DFT results

Task: estimate the HISS result for triclinic C₆H₁₀Cl₄N₄Ni (P1̄).
Answer: computed band gap Eg 4.68 eV

Task: estimate the r²SCAN result for Rb2MnH4 (I4/mmm) (remark: not the ground state; doubtful: it relaxed to a cell whose proportions differ from the given one's by over 8%).
Answer: largest local magnetic moment (spin contribution) 4.443 Bohr magnetons

Q: What does MACE-MPA-0 (machine-learned potential) give for orthorhombic VCu₃ (Pmmn)?
A: The lowest optical phonon frequency at Γ (imaginary shown as negative) is 111.2 cm⁻¹.

Q: What does PBEsol give for monoclinic Pt₃SSe₃Te₂ (Cm) ((001)-plane biaxial strain: +2%)?
A: The a-axis length is 20.24 angstrom, the lattice parameter b is 3.902 angstrom, the c-axis lattice parameter is 4.846 angstrom, the calculated density is 9.628 g cm⁻³, the average nearest-neighbour interatomic distance is 2.533 angstrom and the shortest S nearest-neighbour distance is 2.398 angstrom.

Task: estimate the HSE06 result for triclinic Pt₃Ni₂ (P1̄) (spin polarization neglected).
Answer: atomic volume 13.5 Å³ per atom

Q: What does mBEEF give for monoclinic ordered Zr₀.₅Ti₀.₅Se₂ (P2/m)?
A: The computed band gap Eg is 0.15 eV.

Task: estimate the MS1 result for β-GaS (P63/mmc) (+0.75% uniaxial strain along [11-20]).
Answer: effective mass of electrons 0.49 mₑ

Task: estimate the PBEsol result for MgAl2SnO6 (R3).
Answer: effective mass of electrons 0.37 mₑ

Q: What does r²SCAN give for tetragonal BaYCo₄P₄ (P4/mmm) (at 3 gigapascals)?
A: The second-order elastic constant C33 is 172.2 GPa, the second-order elastic constant C44 is 83.73 GPa, the Poisson's ratio (Voigt–Reuss–Hill average) is 0.249, the polycrystalline P-wave velocity is 6.104 km/s, the S-wave velocity of the polycrystalline material is 3.531 km/s and the θD^el is 471.4 K.

Task: estimate the PBE0 result for trigonal Ca₂BiI (P3m1).
Answer: computed band gap Eg 2.69 eV

Task: estimate the HSE06 result for monoclinic lead oxalate (C2/c) ((010)-plane biaxial strain: +0.8%).
Answer: computed smallest valence-to-conduction band gap at the same k-point 4.312 eV

Task: estimate the r²SCAN result for triclinic Mg₂CuAs₂O₈ (P1̄) (remark: doubtful).
Answer: orientationally averaged effective hole mass (harmonic average) 3.265 mₑ